NaSr₅Mn₆O₁₈ [Cmc2₁], (201) slab by DFT (r2SCAN) -> surface formation energy 1.0 J m-2